Be(N3)Cl (space group Pnma) was studied in r2SCAN+rVV10, where its lowest optical vibration equals 52 cm⁻¹, its highest vibration at Γ, with the longitudinal shift equals 2386 cm⁻¹, its total width of the hyperbolic ranges equals 427 cm⁻¹ and its lowest polar vibration equals 227 cm⁻¹.
Within r2SCAN+rVV10, AgI (space group P-6m2) is found to have a lowest optical vibration of 59 cm⁻¹, a highest vibration at Γ, with the longitudinal shift of 106 cm⁻¹ and a frequency of Ag in step with its own copies of 55 cm⁻¹.
UV2O8 (space group C2/m) was studied in r2SCAN+rVV10, where its lowest optical vibration equals 25 cm⁻¹ and its highest vibration at Γ, with the longitudinal shift equals 1067 cm⁻¹.
Within r2SCAN+rVV10, BaAg2Se2 (space group P-3m1) is found to have a lowest optical vibration of 42 cm⁻¹, a highest vibration at Γ, with the longitudinal shift of 173 cm⁻¹ and a total width of the hyperbolic ranges of 13 cm⁻¹.
Within r2SCAN+rVV10, CsNaF2 (space group Fm-3m) is found to have a lowest optical vibration of -51 cm⁻¹.
Within r2SCAN+rVV10, PbSe6Br2 (space group C2/m) is found to have a lowest optical vibration of 22 cm⁻¹ and a highest vibration at Γ, with the longitudinal shift of 257 cm⁻¹.
Within r2SCAN+rVV10, Tl2HgSiTe4 (space group I-42m) is found to have a lowest optical vibration of 21 cm⁻¹ and a highest vibration at Γ, with the longitudinal shift of 345 cm⁻¹.
brannerite-type ZnV2O6 (space group C2/m) was studied in r2SCAN+rVV10, where its lowest optical vibration equals 78 cm⁻¹, its highest vibration at Γ, with the longitudinal shift equals 975 cm⁻¹ and its total width of the hyperbolic ranges equals 673 cm⁻¹.
Within r2SCAN+rVV10, cubic antiperovskite K3OBr is found to have a lowest optical vibration of 51 cm⁻¹, a highest vibration at Γ, with the longitudinal shift of 346 cm⁻¹ and a frequency of K in step with its own copies of 123 cm⁻¹.
NaZnP (space group P4/nmm) was studied in r2SCAN+rVV10, where its lowest optical vibration equals 118 cm⁻¹, its highest vibration at Γ, with the longitudinal shift equals 326 cm⁻¹ and its frequency of Na in step with its own copies equals 161 cm⁻¹.
LaTeCl (space group P4/nmm) was studied in r2SCAN+D4, where its lowest optical vibration equals 62 cm⁻¹, its highest vibration at Γ, with the longitudinal shift equals 244 cm⁻¹, its total width of the hyperbolic ranges equals 113 cm⁻¹ and its lowest polar vibration equals 97 cm⁻¹.
AgVO3 (space group R3c) was studied in r2SCAN+rVV10, where its lowest optical vibration equals 82 cm⁻¹ and its highest vibration at Γ, with the longitudinal shift equals 889 cm⁻¹.
K2TiO3 (space group Cmcm) was studied in r2SCAN+rVV10, where its lowest optical vibration equals 58 cm⁻¹, its highest vibration at Γ, with the longitudinal shift equals 864 cm⁻¹ and its total width of the hyperbolic ranges equals 505 cm⁻¹.
Within r2SCAN+rVV10, RbBe2F5 (space group P321) is found to have a lowest optical vibration of 26 cm⁻¹, a highest vibration at Γ, with the longitudinal shift of 1045 cm⁻¹, a total width of the hyperbolic ranges of 339 cm⁻¹ and a lowest polar vibration of 75 cm⁻¹.
MgBe2Cl6 (space group C2/c) was studied in r2SCAN+rVV10, where its lowest optical vibration equals 78 cm⁻¹, its highest vibration at Γ, with the longitudinal shift equals 645 cm⁻¹, its total width of the hyperbolic ranges equals 280 cm⁻¹ and its lowest polar vibration equals 131 cm⁻¹.
Mg(SCN)2 (space group C2/m) was studied in r2SCAN+rVV10, where its lowest optical vibration equals 125 cm⁻¹, its highest vibration at Γ, with the longitudinal shift equals 2235 cm⁻¹, its total width of the hyperbolic ranges equals 218 cm⁻¹ and its lowest polar vibration equals 149 cm⁻¹.